Within DFT-r2SCAN, the (100) face of MnAl (manganese aluminum) (space group Pmma) (MnAl termination above MnAl) is found to have an on-site magnetic moment μ of the outermost Mn atoms of 3.75 Bohr magnetons.

CrTiWO6(100) (space group P4_2nm) (3 O termination above CrTiW) was studied in r²SCAN+U, where its on-site magnetic moment μ of the outermost Cr atoms equals 2.40 Bohr magnetons and its on-site magnetic moment μ of the outermost W atoms equals 0.35 Bohr magnetons.

The (010) surface of NbMoO4 (space group Cmmm) (ending in O over NbMoO2) was studied in r²SCAN+U, where its on-site magnetic moment μ of the outermost Mo atoms equals 1.61 Bohr magnetons.

Within DFT-r2SCAN, NiAs-type vanadium phosphide(10-11) (space group P6_3/mmc) (half a plane of V termination above P) is found to have an on-site magnetic moment μ of the outermost V atoms of 1.67 Bohr magnetons.

Within DFT-r2SCAN, Gd3NbO7(102) (space group P-1) (O termination above O and O) is found to have an on-site magnetic moment μ of the outermost Gd atoms of 6.82 Bohr magnetons.

The (001) surface of Ca2V2O7(O2) (space group C2/c) (ending in O over O) was studied in DFT-r2SCAN, where its on-site magnetic moment μ of the outermost O atoms equals 0.00 Bohr magnetons.

Within r²SCAN+rVV10, the (010) face of CuSb2F12 (copper(II) hexafluoroantimonate) (space group P-1) (2 F (out of 6 F) termination above Sb, 4 F (out of 6 F) and Cu) is found to have an on-site magnetic moment μ of the outermost Cu atoms of 0.80 Bohr magnetons.

Ca4MnF10(10-11) (space group R-3m) (F termination above F, Ca, F, Ca, F, F and Mn) was studied in r²SCAN+U, where its on-site magnetic moment μ of the outermost Mn atoms equals 4.25 Bohr magnetons.

Within DFT-r2SCAN, Fe3Co(110) (space group Cmcm) (FeCo termination above 2 Fe) is found to have an on-site magnetic moment μ of the outermost Fe atoms of 3.05 Bohr magnetons and an on-site magnetic moment μ of the outermost Co atoms of 1.99 Bohr magnetons.

Co8Pt3(113) (space group C2/m) (Co8Pt3 termination above Co8Pt3) was studied in DFT-r2SCAN, where its on-site magnetic moment μ of the outermost Pt atoms equals 0.37 Bohr magnetons and its on-site magnetic moment μ of the outermost Co atoms equals 2.10 Bohr magnetons.

Ba4FeTaO8(010) (space group Cmmm) (Ba2O2 termination above FeTaO4) was studied in r²SCAN+U, where its on-site magnetic moment μ of the outermost Fe atoms equals 3.95 Bohr magnetons.

Mn2Al3(110) (space group P4_132) (half a plane of Al termination above Al) was studied in DFT-r2SCAN, where its on-site magnetic moment μ of the outermost Mn atoms equals 3.44 Bohr magnetons.

The (001) surface of SrCo2As2 (space group I4/mmm) (ending in half a plane of Sr over As) was studied in DFT-r2SCAN, where its on-site magnetic moment μ of the outermost Co atoms equals 1.15 Bohr magnetons.

The (100) surface of Fe(BF4)2 (space group C2/m) (ending in half a plane of F over B, half a plane of F and 2 F) was studied in r²SCAN+U+rVV10, where its on-site magnetic moment μ of the outermost Fe atoms equals 3.49 Bohr magnetons.

The (102) surface of Co5Si (space group Pmmn) (ending in Co5Si over Co5Si) was studied in DFT-r2SCAN, where its on-site magnetic moment μ of the outermost Co atoms equals 1.83 Bohr magnetons.

Within DFT-r2SCAN, PdZrF6(10-11) (space group R-3) (half a plane of Pd termination above F) is found to have an on-site magnetic moment μ of the outermost Pd atoms of 0.00 Bohr magnetons.

Within r²SCAN+U, CrMoO4F(001) (space group P4/nmm) (CrO4F termination above 2 Mo) is found to have an on-site magnetic moment μ of the outermost Cr atoms of 2.32 Bohr magnetons.

La5Cu5O13(100) (space group P4/m) (half a plane of La termination above CuO) was studied in DFT-r2SCAN, where its on-site magnetic moment μ of the outermost Cu atoms equals 0.36 Bohr magnetons.

Sr2FeO3Br(001) (space group P4/nmm) (Br termination above Sr) was studied in r²SCAN+U+rVV10, where its on-site magnetic moment μ of the outermost Fe atoms equals 3.76 Bohr magnetons.

Within r²SCAN+U, V2SiO4(110) (space group Pnma) (2 O termination above SiO, O, V and 2 V) is found to have an on-site magnetic moment μ of the outermost V atoms of 2.14 Bohr magnetons.

Within r²SCAN+rVV10, La5Si2Bi2(100) (space group Cmce) (Bi termination above 2 La) is found to have an on-site magnetic moment μ of the outermost La atoms of 0.00 Bohr magnetons.

Na2CuV2O4F6·2H2O(21-1) (space group P2_1/c) (O2F2 termination above OFH) was studied in DFT-r2SCAN, where its on-site magnetic moment μ of the outermost Cu atoms equals 0.70 Bohr magnetons.

Within DFT-r2SCAN, the (100) face of BaLaCuO2(BO3) (space group P4bm) (half a plane of O termination above O) is found to have an on-site magnetic moment μ of the outermost Cu atoms of 0.47 Bohr magnetons.

Within DFT-r2SCAN, the (103) surface of T-La2CuO4 (space group I4/mmm) (ending in half a plane of O over O and La) is found to have an on-site magnetic moment μ of the outermost Cu atoms of 0.42 Bohr magnetons.